With r²SCAN+rVV10, we obtain for Ba2AgGaN in P2_1/m, No. 11 a principal EFG component V_zz at the N site of -0.63 ×10²¹ V/m², an asymmetry parameter of the electric field gradient at N of 0.63, a N NQCC (absolute value) of 0.312 MHz and a N NQR frequency ν_NQR (highest line) of 0.283 MHz.
With DFT-r2SCAN, we obtain for Cd4SeF6 in R-3m, No. 166 a principal EFG component V_zz at the Se site of 8.23 ×10²¹ V/m² and an asymmetry parameter of the electric field gradient at Se of 0.00.